1. BiScS2 (R-3m), (01-12) surface, ending in S over BiSc: r²SCAN E_surf 0.40 J m⁻²
2. YIrIn5(112) (P4/mmm), terminated by 2 In over YIrIn: r²SCAN E_surf 0.87 J m⁻²
3. ScTa4C4(101) (I4/m), terminated by Ta over C and Ta: r²SCAN E_surf 3.13 J m⁻²
4. magnesium tetraborate(110) (Cmcm), terminated by BO over 3 O: r²SCAN E_surf 0.65 J m⁻²
5. HfVO4(110) (I4_1md), terminated by O over O and HfV: r²SCAN+U E_surf 0.97 J m⁻²
6. Ca5MgIn6(001) (Immm), terminated by Ca over CaIn2: r²SCAN E_surf 0.65 J m⁻²
7. CaGe (Cmcm), (010) surface, ending in Ca over Ge: r²SCAN E_surf 0.53 J m⁻²
8. CaFePN(100) (P4/nmm), terminated by CaFePN over CaFePN: r²SCAN E_surf 1.66 J m⁻²
9. Sc2Se2S(010) (C2/m), terminated by ScSe2 over Sc2S2: r²SCAN E_surf 0.47 J m⁻²
10. rock-salt lanthanum monotelluride(100), terminated by LaTe over LaTe: r²SCAN+rVV10 E_surf 0.57 J m⁻²
11. Cs2PdBi2 (Cmcm), (130) surface, ending in Cs over half a plane of Bi and Cs: r²SCAN+rVV10 E_surf 0.27 J m⁻²
12. GeSbTe3(10-14) (R-3), terminated by Te over Te, Sb and Ge: r²SCAN+rVV10 E_surf 0.33 J m⁻²
13. PrVO3(111) (P2_1/c), terminated by 4 O over O: r²SCAN+U E_surf 1.37 J m⁻²
14. Co2(SeO3)F2(011) (Pnma), terminated by O over Se: r²SCAN+U E_surf 0.47 J m⁻²
15. Ba3As4(010) (Fdd2), terminated by BaAs over BaAs2: r²SCAN+rVV10 E_surf 0.59 J m⁻²
16. Ta6S(100) (C2/c), terminated by Ta over Ta and TaS: r²SCAN E_surf 2.24 J m⁻²